Computed values

amorphous In-Ga-Zn oxide (In:Ga:Zn = 5:1:6), O vacancy holding one H (charge +1) by r2SCAN (remark: not checked against measurements; a learned potential made the glass; without the cell's charged background, about 0.2 eV higher per unit of positive charge; with the core hole its sign may differ; some sites include a lasting rearrangement of the glass) -> initial-state O 1s binding energy shift (averaged over O atoms within 4 Å of the defect, relative to the same atoms in the defect-free structure, mean of 12 sites) 0.11 eV, initial-state O 1s binding energy shift (averaged over O atoms within 4 Å of the defect, relative to the same atoms in the defect-free structure, minimum of 12 sites) 0.00 eV, maximum over 12 defect sites of the mean initial-state O 1s core-level binding-energy shift of O atoms within 4 Å of the defect, relative to the same atoms without the defect 0.20 eV
amorphous multicomponent oxide with In, Ga and Zn cations in a mole ratio of 1:3:2, O atom (bonded to 1 In and 3 Zn; 3.01 Å from the defect) at interstitial H (charge -1; as H on metal; nearest metals Ga at 1.6 Å, Ga at 2.5 Å, Zn at 2.8 Å, Zn at 2.9 Å and Zn at 3.4 Å) by r2SCAN (remark: not checked against measurements; a learned potential made the glass; usually not the lowest form at this charge; includes a lasting rearrangement of the glass; without the cell's charged background, about 0.2 eV higher per unit of positive charge; with the core hole its sign may differ) -> initial-state contribution to the O 1s binding energy shift from the average over O atoms in the defect-free film -0.01 eV, defect-induced initial-state shift in the O 1s binding energy of the same atom 0.08 eV
amorphous InGaZnO4 of low density (4.75 g/cm³), O atom (bonded to 2 Ga and 1 Zn; 3.07 Å from the defect) at an O vacancy (charge +2; the missing O was bonded to 2 In and 1 Ga; nearest metals In at 2.1 Å, In at 2.3 Å, Ga at 2.7 Å, Ga at 3.3 Å and Ga at 3.9 Å) by r2SCAN (remark: not checked against measurements; a learned potential made the glass; without the cell's charged background, about 0.2 eV higher per unit of positive charge; with the core hole its sign may differ) -> initial-state contribution to the O 1s binding energy shift from the average over O atoms in the defect-free film 0.13 eV, defect-induced initial-state shift in the O 1s binding energy of the same atom -0.09 eV
amorphous multicomponent oxide with In, Ga and Zn cations in a mole ratio of 3:1:2, O atom (bonded to 2 In, 1 Ga and 1 Zn; to 1 In, 1 Ga and 1 Zn without the defect; 3.01 Å from the defect) at an O vacancy holding two H (charge 0; as two H on metals; the missing O was bonded to 1 In, 1 Ga and 2 Zn; nearest metals Zn at 1.9 Å, Ga at 1.9 Å, Zn at 2.2 Å, In at 2.8 Å and Ga at 3.4 Å) by r2SCAN (remark: not checked against measurements; a learned potential made the glass; with the core hole its sign may differ) -> initial-state contribution to the O 1s binding energy shift from the average over O atoms in the defect-free film -0.32 eV, defect-induced initial-state shift in the O 1s binding energy of the same atom -0.16 eV
amorphous In-Ga-Zn oxide (In:Ga:Zn = 2:2:1), O atom (bonded to 1 In, 1 Ga and 1 Zn; 2.99 Å from the defect) at interstitial H (charge -1; as a hydroxyl; nearest metals Ga at 2.3 Å, In at 2.5 Å, In at 2.7 Å, In at 2.9 Å and Zn at 3.2 Å) by r2SCAN (remark: not checked against measurements; a learned potential made the glass; metals trap two of the electrons, and in HSE06 such forms are almost never as stable as charge +1; without the cell's charged background, about 0.2 eV higher per unit of positive charge; with the core hole its sign may differ) -> initial-state contribution to the O 1s binding energy shift from the average over O atoms in the defect-free film -0.43 eV, defect-induced initial-state shift in the O 1s binding energy of the same atom -0.19 eV
amorphous In-Ga-Zn oxide (In:Ga:Zn = 2:1:3), O atom (neighbours Zn at 1.94 Å (which has 4 O), In at 2.04 Å (5 O), In at 2.05 Å (5 O); 3.08 Å from the defect) at an O vacancy (charge 0; the missing O was bonded to 2 In and 1 Zn; nearest metals Zn at 1.7 Å, In at 1.9 Å, In at 2.1 Å, In at 3.3 Å and Zn at 3.5 Å) by r2SCAN (remark: not checked against measurements; a learned potential made the glass; it may ionize in a larger cell; with the core hole its sign may differ) -> initial-state contribution to the O 1s binding energy shift from the average over O atoms in the defect-free film -0.97 eV, defect-induced initial-state shift in the O 1s binding energy of the same atom 0.20 eV
amorphous multicomponent oxide with In, Ga and Zn cations in a mole ratio of 5:1:3, O atom (bonded to 3 In and 1 Zn; 3.19 Å from the defect) at an O vacancy holding one H (charge +1; as H on metal; the missing O was bonded to 3 In and 1 Zn; nearest metals Zn at 1.6 Å, In at 2.1 Å, In at 2.6 Å, Zn at 3.0 Å and In at 3.0 Å) by r2SCAN (remark: not checked against measurements; a learned potential made the glass; without the cell's charged background, about 0.2 eV higher per unit of positive charge; with the core hole its sign may differ) -> initial-state contribution to the O 1s binding energy shift from the average over O atoms in the defect-free film 0.33 eV, defect-induced initial-state shift in the O 1s binding energy of the same atom -0.01 eV
amorphous multicomponent oxide with In, Ga and Zn cations in a mole ratio of 2:1:1, O atom (bonded to 3 In and 1 Ga; 2.54 Å from the defect) at interstitial H (charge -1; as H on metal; nearest metals Ga at 1.6 Å, In at 2.1 Å, Ga at 2.9 Å, Ga at 3.3 Å and Ga at 3.7 Å) by r2SCAN (remark: not checked against measurements; a learned potential made the glass; usually not the lowest form at this charge; includes a lasting rearrangement of the glass; without the cell's charged background, about 0.2 eV higher per unit of positive charge; with the core hole its sign may differ) -> initial-state contribution to the O 1s binding energy shift from the average over O atoms in the defect-free film -0.27 eV, defect-induced initial-state shift in the O 1s binding energy of the same atom -0.08 eV
amorphous multicomponent oxide with In, Ga and Zn cations in a mole ratio of 1:2:1, O atom (bonded to 4 In; 2.88 Å from the defect) at an O vacancy (charge +2; the missing O was bonded to 2 In and 1 Ga; nearest metals In at 2.4 Å, Ga at 2.6 Å, Ga at 2.8 Å, In at 3.0 Å and Ga at 3.2 Å) by r2SCAN (remark: not checked against measurements; a learned potential made the glass; without the cell's charged background, about 0.2 eV higher per unit of positive charge; with the core hole its sign may differ) -> initial-state contribution to the O 1s binding energy shift from the average over O atoms in the defect-free film 0.04 eV, defect-induced initial-state shift in the O 1s binding energy of the same atom 0.06 eV
amorphous multicomponent oxide with In, Ga and Zn cations in a mole ratio of 1:1:2, O atom (bonded to 1 Ga and 2 Zn; 2.93 Å from the defect) at an O vacancy holding one H (charge -1; as H on metal; the missing O was bonded to 2 Ga and 1 Zn; nearest metals In at 1.8 Å, Zn at 2.1 Å, Ga at 2.7 Å, In at 3.0 Å and Ga at 3.1 Å) by r2SCAN (remark: not checked against measurements; a learned potential made the glass; it may ionize in a larger cell; metals trap two of the electrons, and in HSE06 such forms are almost never as stable as charge +1; without the cell's charged background, about 0.2 eV higher per unit of positive charge; with the core hole its sign may differ) -> initial-state contribution to the O 1s binding energy shift from the average over O atoms in the defect-free film -0.34 eV, defect-induced initial-state shift in the O 1s binding energy of the same atom 0.17 eV
amorphous In-Ga-Zn oxide (In:Ga:Zn = 3:1:1), O atom (bonded to 2 In and 1 Ga; to 3 In and 1 Ga without the defect; 2.03 Å from the defect) at an O vacancy (charge +2; the missing O was bonded to 2 In and 1 Ga; nearest metals Ga at 1.9 Å, In at 2.2 Å, In at 2.2 Å, In at 3.4 Å and In at 3.8 Å) by r2SCAN (remark: not checked against measurements; a learned potential made the glass; includes a lasting rearrangement of the glass; without the cell's charged background, about 0.2 eV higher per unit of positive charge; with the core hole its sign may differ) -> initial-state contribution to the O 1s binding energy shift from the average over O atoms in the defect-free film 0.43 eV, defect-induced initial-state shift in the O 1s binding energy of the same atom 0.52 eV
amorphous In-Zn-O with In:Zn = 1:1, O atom (bonded to 4 In; 3.91 Å from the defect) at an O vacancy holding one H (charge -1; as H on metal; the missing O was bonded to 3 In and 1 Zn; nearest metals In at 1.7 Å, In at 2.3 Å, In at 2.5 Å, In at 2.5 Å and Zn at 3.5 Å) by r2SCAN (remark: not checked against measurements; a learned potential made the glass; it may ionize in a larger cell; metals trap two of the electrons, and in HSE06 such forms are almost never as stable as charge +1; without the cell's charged background, about 0.2 eV higher per unit of positive charge; with the core hole its sign may differ) -> initial-state contribution to the O 1s binding energy shift from the average over O atoms in the defect-free film 0.24 eV, defect-induced initial-state shift in the O 1s binding energy of the same atom -0.01 eV
amorphous Ga-Zn-O with Ga:Zn = 2:1, O atom (bonded to 3 Ga; 2.40 Å from the defect) at an O vacancy (charge 0; the missing O was bonded to 3 Ga; nearest metals Ga at 1.4 Å, Ga at 1.6 Å, Ga at 2.3 Å, Ga at 3.4 Å and Zn at 3.4 Å) by r2SCAN (remark: not checked against measurements; a learned potential made the glass; with the core hole its sign may differ) -> initial-state contribution to the O 1s binding energy shift from the average over O atoms in the defect-free film 0.71 eV, defect-induced initial-state shift in the O 1s binding energy of the same atom 0.07 eV
amorphous In-Ga-Zn oxide (In:Ga:Zn = 4:2:3), O atom (bonded to 2 In and 1 Zn; 3.53 Å from the defect) at an O vacancy (charge +2; the missing O was bonded to 2 In and 1 Zn; nearest metals Zn at 2.0 Å, In at 2.4 Å, In at 2.6 Å, In at 3.1 Å and Zn at 3.1 Å) by r2SCAN (remark: not checked against measurements; a learned potential made the glass; without the cell's charged background, about 0.2 eV higher per unit of positive charge; with the core hole its sign may differ) -> initial-state contribution to the O 1s binding energy shift from the average over O atoms in the defect-free film 0.21 eV, defect-induced initial-state shift in the O 1s binding energy of the same atom 0.06 eV
amorphous In-Ga oxide (In:Ga = 1:2), O atom (neighbours Ga at 1.96 Å (which has 5 O), In at 2.11 Å (6 O), In at 2.11 Å (6 O); 3.52 Å from the defect) at an O vacancy holding one H (charge -1; as H on metal; the missing O was bonded to 2 In and 1 Ga; nearest metals Ga at 1.5 Å, In at 2.0 Å, In at 2.4 Å, Ga at 3.0 Å and Ga at 3.4 Å) by r2SCAN (remark: not checked against measurements; a learned potential made the glass; metals trap two of the electrons, and in HSE06 such forms are almost never as stable as charge +1; without the cell's charged background, about 0.2 eV higher per unit of positive charge; with the core hole its sign may differ) -> initial-state contribution to the O 1s binding energy shift from the average over O atoms in the defect-free film -0.94 eV, defect-induced initial-state shift in the O 1s binding energy of the same atom -0.56 eV
amorphous multicomponent oxide with In, Ga and Zn cations in a mole ratio of 3:2:1, O atom (bonded to 4 In; 3.25 Å from the defect) at an O vacancy holding one H (charge -1; as H on metal; the missing O was bonded to 2 In, 1 Ga and 1 Zn; nearest metals Ga at 2.1 Å, In at 2.1 Å, Zn at 2.4 Å, In at 2.5 Å and In at 3.6 Å) by r2SCAN (remark: not checked against measurements; a learned potential made the glass; metals trap two of the electrons, and in HSE06 such forms are almost never as stable as charge +1; includes a lasting rearrangement of the glass; without the cell's charged background, about 0.2 eV higher per unit of positive charge; with the core hole its sign may differ) -> initial-state contribution to the O 1s binding energy shift from the average over O atoms in the defect-free film -0.59 eV, defect-induced initial-state shift in the O 1s binding energy of the same atom -0.13 eV
amorphous multicomponent oxide with In, Ga and Zn cations in a mole ratio of 1:3:6, O atom (bonded to 1 In, 1 Ga and 1 Zn; 3.09 Å from the defect) at an O vacancy (charge 0; the missing O was bonded to 1 In, 1 Ga and 2 Zn; nearest metals Ga at 1.7 Å, Zn at 1.7 Å, Zn at 1.9 Å, In at 2.8 Å and Ga at 3.5 Å) by r2SCAN (remark: not checked against measurements; a learned potential made the glass; with the core hole its sign may differ) -> initial-state contribution to the O 1s binding energy shift from the average over O atoms in the defect-free film -0.19 eV, defect-induced initial-state shift in the O 1s binding energy of the same atom -0.17 eV
amorphous multicomponent oxide with In, Ga and Zn cations in a mole ratio of 1:1:4, O atom (bonded to 2 In and 1 Zn; 3.64 Å from the defect) at an O vacancy (charge +2; the missing O was bonded to 1 In, 1 Ga and 1 Zn; nearest metals In at 2.2 Å, Zn at 2.3 Å, Ga at 2.8 Å, Zn at 3.1 Å and Zn at 3.4 Å) by r2SCAN (remark: not checked against measurements; a learned potential made the glass; without the cell's charged background, about 0.2 eV higher per unit of positive charge; with the core hole its sign may differ) -> initial-state contribution to the O 1s binding energy shift from the average over O atoms in the defect-free film 0.04 eV, defect-induced initial-state shift in the O 1s binding energy of the same atom 0.30 eV
amorphous In-Ga-O with In:Ga = 3:1, O atom (neighbours In at 2.00 Å (which has 5 O), In at 2.03 Å (5 O), In at 2.24 Å (6 O), In at 2.62 Å (6 O); 2.72 Å from the defect) at an O vacancy holding one H (charge +1; as H on metal; the missing O was bonded to 3 In; nearest metals In at 2.0 Å, In at 2.1 Å, In at 2.2 Å, In at 3.7 Å and In at 3.7 Å) by r2SCAN (remark: not checked against measurements; a learned potential made the glass; without the cell's charged background, about 0.2 eV higher per unit of positive charge; with the core hole its sign may differ) -> initial-state contribution to the O 1s binding energy shift from the average over O atoms in the defect-free film -0.13 eV, defect-induced initial-state shift in the O 1s binding energy of the same atom 0.40 eV
amorphous multicomponent oxide with In, Ga and Zn cations in a mole ratio of 2:1:2, O atom (bonded to 3 In and 1 Zn; 2.73 Å from the defect) at an O vacancy holding one H (charge +1; as H on metal; the missing O was bonded to 1 In, 1 Ga and 1 Zn; nearest metals Ga at 1.8 Å, Zn at 1.9 Å, In at 2.2 Å, In at 3.5 Å and Ga at 3.5 Å) by r2SCAN (remark: not checked against measurements; a learned potential made the glass; without the cell's charged background, about 0.2 eV higher per unit of positive charge; with the core hole its sign may differ) -> initial-state contribution to the O 1s binding energy shift from the average over O atoms in the defect-free film 0.30 eV, defect-induced initial-state shift in the O 1s binding energy of the same atom 0.25 eV
amorphous Ga-Zn oxide (Ga:Zn = 1:1), O atom (bonded to 1 Ga and 3 Zn; 2.39 Å from the defect) at an O vacancy (charge +2; the missing O was bonded to 2 Ga and 1 Zn; nearest metals Ga at 1.9 Å, Ga at 2.0 Å, Zn at 2.2 Å, Zn at 3.1 Å and Ga at 3.2 Å) by r2SCAN (remark: not checked against measurements; a learned potential made the glass; without the cell's charged background, about 0.2 eV higher per unit of positive charge; with the core hole its sign may differ) -> initial-state contribution to the O 1s binding energy shift from the average over O atoms in the defect-free film 0.45 eV, defect-induced initial-state shift in the O 1s binding energy of the same atom 0.65 eV
glassy In₂O₃, O atom (bonded to 3 In; 2.79 Å from the defect) at interstitial H (charge -1; as a hydroxyl; nearest metals In at 2.6 Å, In at 2.7 Å, In at 2.7 Å, In at 3.2 Å and In at 3.2 Å) by r2SCAN (remark: not checked against measurements; a learned potential made the glass; it may ionize in a larger cell; metals trap two of the electrons, and in HSE06 such forms are almost never as stable as charge +1; includes a lasting rearrangement of the glass; without the cell's charged background, about 0.2 eV higher per unit of positive charge; with the core hole its sign may differ) -> initial-state contribution to the O 1s binding energy shift from the average over O atoms in the defect-free film 0.11 eV, defect-induced initial-state shift in the O 1s binding energy of the same atom 0.34 eV